{"compound": "the reactant complex of the gas-phase abstraction Al(CH3CH(CH3)O)(CH3)2 + CH3 → Al(CH3CH(CH2)O)(CH3)2 + CH4", "system": "doublet", "method": "ωB97X-D3(BJ)", "relative entropy at 298 K and 1 bar (vs. separated reactants) [J/(mol K)]": -132.9, "Al–C bond length (additional bond between the reactants) [angstrom]": 2.47, "Al-C Mayer bond order (extra bond between the reactants)": 0.37, "total Hirshfeld charge of the reactant 1 fragment [e]": -0.16, "spin density summed over the first reactant's atoms": 0.19}
{"compound": "gas-phase dissociative electron attachment e⁻ + LaMe2(OH) → LaMe2 + OH⁻", "method": "CCSD(T)//ωB97X-D3(BJ)", "remark": "not checked against measurements", "thermochemical reaction threshold ΔE(0 K) [eV]": 3.55}
{"compound": "α-quartz silica", "space_group": "P3_221", "system": "Ge_Si–C_Si complex, charge +1, spin 1/2, about C1 symmetry, nucleus: Ge with 4 O at 1.71 to 1.82 Å, part of the defect, 4.14 Å from the atom with the most spin", "method": "DD-PBE0 on HSE06 geometries", "remark": "the isotropic part lacks core polarization", "isotropic ⁷³Ge hyperfine constant [MHz]": 0.06, "⁷³Ge dipolar hyperfine constant T (A∥ = a_iso + 2T) [MHz]": -0.04}
{"compound": "β-Si3N4(0001) with 6.0 NH2 and 6.0 NH per nm²", "system": "band of the rock of CH3 bonded to Si (the highest in wavenumber of 3 such; 3 modes per cell) at the reacting site after the step N-H* + SiMe3Cl → N-SiMe3* + HCl, 1.5 nm² cell", "method": "PBEsol", "remark": "not checked against measurements; the product may have lower forms", "IR intensity per cell with the field normal to the surface [km/mol]": 23}
{"compound": "cleavage of the Si–N bond in the silicon nitride model cluster SiF3-N(SiH3)2 by aqueous HF2⁻ in the presence of NH4⁺", "system": "1 M pre-complexed etchant, +3 explicit H2O, associative route", "method": "ωB97M-V/SMD//B3LYP-D4", "remark": "this method missed its lab check", "reactant-complex free energy at 25 °C, referenced to the free reactants [kJ/mol]": 28.6, "Gibbs free energy at 25 °C of adduct intermediate Int1 referenced to the infinitely separated reactants [kJ/mol]": -22.0, "G_rel of the second TS (H transfer and Si–F bond formation, 25 °C, zero at the isolated reactants) [kJ/mol]": 5.5, "Gibbs free energy of the second intermediate (adduct) relative to the separated reactants at 25 °C [kJ/mol]": -8.2, "G_rel of the 3rd TS (2 H transfers, T = 25 °C, separated reactants as reference) [kJ/mol]": -3.6, "Gibbs free energy change for forming the third intermediate (adduct) from the isolated reactants at 25 °C [kJ/mol]": -63.0}
{"compound": "AlH2Cl adspecies on the Al termination of Al3Ta(110)", "method": "rev-vdW-DF2", "shortest adsorbate-surface Al-Al bond length [angstrom]": 2.62, "d(Al_ads–Ta_surf), shortest [angstrom]": 2.73, "d(H_ads–Al_surf), shortest [angstrom]": 1.76, "internal Al-Cl bond length of the adsorbate [angstrom]": 2.15, "internal Al-H bond length of the adsorbate [angstrom]": 1.78}
{"compound": "ligand exchange [VO2(H2O)4]⁺ + H4SiO4 → [VO(H3SiO4)(OH)(H2O)3]⁺ + H2O in water", "system": "ligand, in any protonation state: silicate", "method": "r²SCAN-D4/SMD//B3LYP-D4 with 12 explicit outer waters", "remark": "not checked against measurements, and ωB97M-V/SMD's mean absolute error on binding constants is 1.8 log units", "log Keq at 25 °C": -3.5}
{"compound": "POF3/Rh(211)", "method": "detailed balance with unit sticking on rev-vdW-DF2", "remark": "this method missed its lab check on binding energies; some starts fell apart, so it may be short-lived", "log10(kd/s⁻¹) for desorption at 200 °C": 8.0, "log10(kd/s⁻¹) for desorption at 300 °C": 9.5, "log10(kd/s⁻¹) for desorption at 400 °C": 10.5}
{"compound": "carbon-depositing step CH3C(C)C(C)(CH3)O* → CH3C(C)C(CH3)O* + C* on the (0001) face of ruthenium", "method": "RPBE//rev-vdW-DF2", "activation energy from the adsorbed reactant [eV]": 0.74}
{"compound": "RP-type layered perovskite Sr3Ti2O7", "system": "(001)-oriented film under -0.5% biaxial strain, space group I4/mmm, axes of the ideal Ruddlesden-Popper cell with a ≤ b", "method": "PBEsol on r²SCAN+rVV10 geometries", "remark": "not checked against measurements", "mean Sr Born charge Z* parallel to a [e]": 2.44, "mean Sr BEC along b [e]": 2.44, "site-averaged BEC of Sr along c [e]": 2.68, "mean Ti Born charge Z* parallel to a [e]": 7.14, "mean Ti BEC along b [e]": 7.14, "site-averaged BEC of Ti along c [e]": 5.78}
{"compound": "a single Co adatom on Cu(100) under 3% of biaxial tension", "method": "transition-state theory on RPBE with r²SCAN+rVV10's prefactor", "remark": "not checked against measurements; the prefactor is assumed, and may be tenfold off", "kex per path, adatom ↔ surface atom (T = 25 °C) [s⁻¹]": 250000, "kex per path, adatom ↔ surface atom (T = 100 °C) [s⁻¹]": 7e+06, "kex per path, adatom ↔ surface atom (T = 250 °C) [s⁻¹]": 3.1e+08, "kex per path, adatom ↔ surface atom (T = 400 °C) [s⁻¹]": 2.5e+09}
{"compound": "otherwise H-covered Si(001)-2×1", "system": "reaction SiHCl3(g) → SiCl3* + H* (dissociative adsorption) at neighbouring atoms of two dimers in one row (bare Si and bare Si), 2.36 nm² cell", "method": "transition-state theory on rev-vdW-DF2//r²SCAN+rVV10", "remark": "r2SCAN+rVV10 missed its lab check on barriers", "lg(r/s⁻¹) per free surface site, gas → TS, 1 Torr, 600 °C": 4.1, "lg(r/s⁻¹) per free surface site, gas → TS, 1 Torr, 800 °C": 3.8, "lg(r/s⁻¹) per free surface site, gas → TS, 1 Torr, 1000 °C": 3.6}
{"compound": "an extra Rb atom in organosilicate glass (SiCOH) with two methyl groups to three Si", "system": "charge +1, Fermi level at mid-gap, mean over cells' lowest sites", "method": "r2SCAN", "remark": "not checked against measurements; the glass is a bond-switching model", "solution energy with bulk rubidium as the reference state [eV]": -2.07, "solution energy relative to a free Rb atom [eV]": -2.81}
{"compound": "gas-phase dissociative electron attachment e⁻ + MePO3H2 → PO(OH)2 + CH3⁻", "system": "parent molecule: methylphosphonic acid", "method": "CCSD(T)//ωB97X-D3(BJ)", "remark": "not checked against measurements", "thermochemical reaction threshold ΔE(0 K) [eV]": 3.93}
{"compound": "ZnInGaO4 (indium gallium zinc oxide)", "space_group": "R3m", "system": "La_Zn defect, ordered host, 1×10²⁰ defects per cm³ in charge state +1, excluding free-carrier scattering", "method": "PBEsol (partly with r²SCAN force constants) + T-matrix and Boltzmann transport", "remark": "the same calculation in r2SCAN missed its lab check on dopants that give free carriers; the defect's scattering is probably a little low; the real, disordered material conducts heat much less well", "phonon thermal conductivity normal to the c-axis at room temperature [W/(m K)]": 15.4, "lattice thermal conductivity along the c axis at room temperature [W/(m K)]": 11.3}
{"compound": "non-crystalline In–Ga–Zn oxide with [In]:[Ga]:[Zn] = 1:2:1", "system": "O atom (bonded to 2 Ga and 1 Zn at 1.90 to 1.96 Å), defect-free quenched configuration #1", "method": "r2SCAN", "remark": "such values missed their lab check; a learned potential made the glass", "¹⁷O quadrupolar coupling constant C_Q [MHz]": -5.31, "electric-field-gradient (EFG) asymmetry η": 0.65}